r2SCAN predicts that ordered Rb0.75K0.25H in Pm-3m has a CBM effective mass of 0.52 m_0.